| Crystal | Case | Theory | Remark | Peak value of the total electron ionisation cross-section Q_ion [Å²] | Peak position of the electron-impact ionization cross section [eV] |
|---|---|---|---|---|---|
| gaseous SiMe3(CF3) | name: trimethyl(trifluoromethyl)silane | binary-encounter-Bethe (BEB) theory on Hartree-Fock orbitals with an ωB97M-V threshold | not checked against measurements | 15.3 | 86 |
| gaseous HfF2(NH2) | name: amidodifluorohafnium | binary-encounter-Bethe (BEB) theory on Hartree-Fock orbitals with an ωB97M-V threshold | not checked against measurements; Hartree-Fock's electronic state may differ from DFT's | 8.24 | 92 |